Simulation summary

Q: What does DD-PBE0 on HSE06 geometries give for P on In's site next to Si on In's site in zinc-blende InP [F-43m] (charge +2, spin 1/2, about Cs symmetry, nucleus: In with 4 P at 2.55 to 2.62 Å, 6.15 Å from the atom with the most spin) (remark: the isotropic part lacks core polarization)?
A: The Fermi contact hyperfine parameter a of ¹¹⁵In is 110 MHz and the axial hyperfine parameter b for indium-115 (with A∥ = a + 2b) is 8.58 MHz.

Task: estimate the r²SCAN on HSE06 geometries result for Ti on In's site next to Zn on In's site in bixbyite In2O3 [Ia-3] (charge +1, spin 1/2, on the In site with 6 O at a mean 2.19 Å and the In site with 6 O at a mean 2.19 Å, about C1 symmetry, nucleus: In with 6 O at 2.15 to 2.26 Å, 2.26 Å from the atom with the most spin) (remark: a lower, rearranged state exists; the isotropic part lacks core polarization).
Answer: Fermi contact hyperfine parameter a of ¹¹⁵In -59.8 MHz and axial hyperfine parameter b for indium-115 (with A∥ = a + 2b) -1.93 MHz

Q: What does HSE06 give for W on In's site next to a vacancy of Zn in InGaZnO4 [P2/m] (Ga and Zn ordered in rows, charge 0, spin 1/2, on the In site with 6 O at a mean 2.19 Å, about C1 symmetry, nucleus: In with 6 O at 2.14 to 2.24 Å, 3.34 Å from the atom with the most spin) (remark: sensitive to the k-mesh; the isotropic part lacks core polarization)?
A: The Fermi contact hyperfine parameter a of ¹¹⁵In is 272 MHz and the axial hyperfine parameter b for indium-115 (with A∥ = a + 2b) is 4.07 MHz.